amorphous multicomponent oxide with In, Ga and Zn cations in a mole ratio of 10:1:1, In atom (neighbours O at 2.09, 2.12, 2.15, 2.23 and 2.34 Å; H at 1.86 Å; nearest metal In at 3.19 Å; 1.86 Å from the defect) at interstitial H (charge -1; as H on metal; nearest metals In at 1.9 Å, In at 2.2 Å, In at 2.5 Å, In at 3.4 Å and In at 3.6 Å) by r2SCAN ΔSCF (remark: not checked against measurements; a learned potential made the glass; usually not the lowest form at this charge; includes a lasting rearrangement of the glass; without the cell's charged background, about 0.2 eV higher per unit of positive charge) => core-level In 3d binding-energy shift (relative to its element's mean in the defect-free film) -0.57 eV
IGZO (space group P2/m, monoclinic), F_O center, Ga and Zn ordered in rows, charge +1, on the O site with 1 Zn at 1.98 Å and 3 In at 2.15 to 2.17 Å, atom: In with 5 O at 2.12 to 2.21 Å and 1 F at 2.31 Å, 2.3 Å from the defect by PBEsol ΔSCF on r2SCAN geometries (remark: such values missed their lab check, which had only other elements) => core-level In 3d binding-energy shift (relative to the same site in the perfect crystal) 0.60 eV, core-level In 3d binding-energy shift (relative to the mean over In's sites in the perfect crystal) 0.58 eV
amorphous InGaO_x (In/Ga = 3/1), In atom (neighbours O at 2.09, 2.13, 2.16, 2.17 and 2.35 Å; H at 1.90 Å; nearest metal In at 3.05 Å; 1.9 Å from the defect) at interstitial H (charge -1; as H on metal; nearest metals In at 1.9 Å, In at 2.0 Å, In at 3.2 Å, In at 3.4 Å and In at 3.5 Å) by HSE06 ΔSCF on r2SCAN geometries (remark: not checked against measurements; a learned potential made the glass; usually not the lowest form at this charge; without the cell's charged background, about 0.2 eV higher per unit of positive charge) => core-level In 3d binding-energy shift (relative to its element's mean in the defect-free film) -0.36 eV
amorphous In-Ga-Zn oxide (In:Ga:Zn = 2:1:1), In atom (neighbours O at 2.14, 2.14, 2.24, 2.27, 2.32 and 2.56 Å; nearest metal Ga at 3.10 Å; 1.98 Å from the defect) at an O vacancy (charge +2; the missing O was bonded to 1 In and 2 Ga; nearest metals In at 2.0 Å, Ga at 2.6 Å, Ga at 2.7 Å, Zn at 3.1 Å and Zn at 3.3 Å) by HSE06 ΔSCF on r2SCAN geometries (remark: not checked against measurements; a learned potential made the glass; without the cell's charged background, about 0.2 eV higher per unit of positive charge) => core-level In 3d binding-energy shift (relative to its element's mean in the defect-free film) 0.74 eV
CuAu-I ordered InGaAs2 (space group P-4m2), Sb on Ga's site, In and Ga in alternate (001) planes (the real alloy is mostly random), charge +2, atom: In with 4 As at 2.61 to 2.67 Å, 4.2 Å from the defect by HSE06 ΔSCF on r2SCAN geometries (remark: such values missed their lab check, which had only other elements; one k-point can split like atoms by about 0.3 eV) => core-level In 3d binding-energy shift (relative to the perfect crystal) 0.49 eV
amorphous multicomponent oxide with In, Ga and Zn cations in a mole ratio of 2:1:2, In atom (neighbours O at 2.11, 2.18, 2.18, 2.39, 2.40 and 2.44 Å; nearest metal Zn at 3.06 Å; 2.57 Å from the defect) at an O vacancy (charge +2; the missing O was bonded to 2 In, 1 Ga and 1 Zn; nearest metals Ga at 2.1 Å, Zn at 2.4 Å, In at 2.4 Å, In at 2.6 Å and Ga at 3.2 Å) by LAK ΔSCF on r2SCAN geometries (remark: not checked against measurements; a learned potential made the glass; without the cell's charged background, about 0.2 eV higher per unit of positive charge) => core-level In 3d binding-energy shift (relative to its element's mean in the defect-free film) 0.84 eV
amorphous multicomponent oxide with In, Ga and Zn cations in a mole ratio of 4:1:1, In atom (with a share of the trapped electrons; neighbours O at 2.16, 2.23, 2.37 and 2.38 Å; nearest metal In at 2.97 Å; 3.39 Å from the defect) at interstitial H (charge -1; as a hydroxyl; nearest metals In at 2.4 Å, Zn at 2.6 Å, In at 2.8 Å, In at 2.8 Å and In at 3.1 Å) by r2SCAN ΔSCF (remark: not checked against measurements; a learned potential made the glass; metals trap two of the electrons, and in HSE06 such forms are almost never as stable as charge +1; includes a lasting rearrangement of the glass; without the cell's charged background, about 0.2 eV higher per unit of positive charge) => core-level In 3d binding-energy shift (relative to its element's mean in the defect-free film) -0.27 eV
amorphous In-Ga-Zn oxide (In:Ga:Zn = 1:1:4), In atom (neighbours O at 2.04, 2.15, 2.16, 2.23 and 2.38 Å; nearest metal Zn at 3.08 Å; 2.85 Å from the defect) at interstitial H (charge +1; as a hydroxyl; nearest metals In at 2.5 Å, Zn at 2.5 Å, Zn at 2.5 Å, Zn at 2.7 Å and In at 2.8 Å) by r2SCAN ΔSCF (remark: not checked against measurements; a learned potential made the glass; includes a lasting rearrangement of the glass; without the cell's charged background, about 0.2 eV higher per unit of positive charge) => core-level In 3d binding-energy shift (relative to its element's mean in the defect-free film) 0.11 eV
amorphous In-Zn oxide (In:Zn = 1:5), In atom (with a share of the trapped electrons; neighbours O at 2.09, 2.19 and 2.22 Å; nearest metal Zn at 2.75 Å; 2.31 Å from the defect) at interstitial H (charge -1; as a hydroxyl; nearest metals In at 2.3 Å, Zn at 2.4 Å, Zn at 2.5 Å, Zn at 2.5 Å and Zn at 2.6 Å) by HSE06 ΔSCF on r2SCAN geometries (remark: not checked against measurements; a learned potential made the glass; metals trap two of the electrons, and in HSE06 such forms are almost never as stable as charge +1; without the cell's charged background, about 0.2 eV higher per unit of positive charge) => core-level In 3d binding-energy shift (relative to its element's mean in the defect-free film) -0.28 eV
amorphous InGaO_x (In/Ga = 2/1), In atom (neighbours O at 2.10, 2.12, 2.13 and 2.23 Å; H at 1.79 Å; nearest metal In at 3.27 Å; 1.79 Å from the defect) at an O vacancy holding one H (charge -1; as H on metal; the missing O was bonded to 2 In and 1 Ga; nearest metals In at 1.8 Å, In at 2.2 Å, Ga at 2.9 Å, Ga at 3.2 Å and Ga at 3.2 Å) by HSE06 ΔSCF on r2SCAN geometries (remark: not checked against measurements; a learned potential made the glass; it may ionize in a larger cell; metals trap two of the electrons, and in HSE06 such forms are almost never as stable as charge +1; without the cell's charged background, about 0.2 eV higher per unit of positive charge) => core-level In 3d binding-energy shift (relative to its element's mean in the defect-free film) 0.19 eV
amorphous multicomponent oxide with In, Ga and Zn cations in a mole ratio of 3:1:2, In atom (neighbours O at 2.02, 2.09, 2.14 and 2.21 Å; H at 1.81 Å; nearest metal Zn at 3.01 Å; 1.81 Å from the defect) at an O vacancy holding two H (charge +2; as one H on metal and a hydroxyl; the missing O was bonded to 4 In; nearest metals In at 2.0 Å, In at 2.2 Å, In at 2.3 Å, In at 2.5 Å and Ga at 3.5 Å) by LAK ΔSCF on r2SCAN geometries (remark: not checked against measurements; a learned potential made the glass; includes a lasting rearrangement of the glass; without the cell's charged background, about 0.2 eV higher per unit of positive charge) => core-level In 3d binding-energy shift (relative to its element's mean in the defect-free film) 0.16 eV
amorphous In-Ga-Zn oxide (In:Ga:Zn = 5:1:3), In atom (with a share of the trapped electrons; neighbours O at 2.10, 2.17, 2.18, 2.41 and 2.41 Å; nearest metal In at 3.04 Å; 2.58 Å from the defect) at an O vacancy holding one H (charge -1; as H on metal; the missing O was bonded to 3 In and 1 Zn; nearest metals In at 1.7 Å, Zn at 2.1 Å, In at 2.5 Å, In at 2.6 Å and In at 3.4 Å) by LAK ΔSCF on r2SCAN geometries (remark: not checked against measurements; a learned potential made the glass; it may ionize in a larger cell; metals trap two of the electrons, and in HSE06 such forms are almost never as stable as charge +1; without the cell's charged background, about 0.2 eV higher per unit of positive charge) => core-level In 3d binding-energy shift (relative to its element's mean in the defect-free film) -0.70 eV
In2O3 with an amorphous structure, In atom (with a share of the trapped electrons; neighbours O at 2.16, 2.17, 2.26 and 2.28 Å; nearest metal In at 2.93 Å; 3.53 Å from the defect) at interstitial H (charge -1; as a hydroxyl; nearest metals In at 2.6 Å, In at 2.7 Å, In at 3.0 Å, In at 3.2 Å and In at 3.2 Å) by r2SCAN ΔSCF (remark: not checked against measurements; a learned potential made the glass; it may ionize in a larger cell; metals trap two of the electrons, and in HSE06 such forms are almost never as stable as charge +1; includes a lasting rearrangement of the glass; without the cell's charged background, about 0.2 eV higher per unit of positive charge) => core-level In 3d binding-energy shift (relative to its element's mean in the defect-free film) -0.22 eV
amorphous In-Ga-Zn oxide (In:Ga:Zn = 3:1:1), In atom (with a share of the trapped electrons; neighbours O at 2.15 and 2.18 Å; nearest metal Zn at 2.85 Å; 1.23 Å from the defect) at an O vacancy (charge 0; the missing O was bonded to 1 In and 3 Zn; nearest metals In at 1.2 Å, Zn at 2.0 Å, Zn at 2.4 Å, Zn at 2.8 Å and Zn at 3.3 Å) by r2SCAN ΔSCF (remark: not checked against measurements; a learned potential made the glass) => core-level In 3d binding-energy shift (relative to its element's mean in the defect-free film) 0.05 eV
amorphous multicomponent oxide with In, Ga and Zn cations in a mole ratio of 1:1:2, In atom (with a share of the trapped electrons; neighbours O at 2.08, 2.26, 2.32 and 2.40 Å; nearest metal Zn at 2.64 Å; 3.47 Å from the defect) at interstitial H (charge -1; as a hydroxyl; nearest metals Zn at 2.3 Å, Zn at 2.4 Å, In at 2.5 Å, Ga at 2.6 Å and Ga at 2.8 Å) by LAK ΔSCF on r2SCAN geometries (remark: not checked against measurements; a learned potential made the glass; it may ionize in a larger cell; metals trap two of the electrons, and in HSE06 such forms are almost never as stable as charge +1; without the cell's charged background, about 0.2 eV higher per unit of positive charge) => core-level In 3d binding-energy shift (relative to its element's mean in the defect-free film) -0.88 eV